## gas-phase dissociative electron attachment e⁻ + P(iPr)3 → P(iPr)2⁻ + iPr
ωB97M-V//ωB97X-D3(BJ) results
remark: not checked against measurements
thermochemical threshold E_th(0 K): 1.87 eV

## gas-phase dissociative electron attachment e⁻ + Ga(MeCp)Me → GaMe + MeCp⁻
CCSD(T)//ωB97X-D3(BJ) results
remark: not checked against measurements
thermochemical threshold E_th(0 K): -0.45 eV

## the gas-phase ion-pair formation e⁻ + AuMe(PMe3) → AuMe⁻ + PMe3⁺ + e⁻
CCSD(T)//ωB97X-D3(BJ) results
remark: not checked against measurements
thermochemical threshold E_th(0 K): 9.22 eV

## gas-phase dissociative ionization e⁻ + ZnCl(NMe2) → ZnCl + NMe2⁺ (rearranged) + 2 e⁻
CCSD(T)//ωB97X-D3(BJ) results
remark: not checked against measurements
thermochemical threshold E_th(0 K): 8.82 eV